Task: estimate the r2SCAN result for Cd2Pd5Mn (001) (No. 12) (remark: on (001), next to Pd).
Answer: ΔE‡_diss(H2S*, r²SCAN) 0.22 eV and r²SCAN transition state energy for dissociative chemisorption of H2S -0.16 eV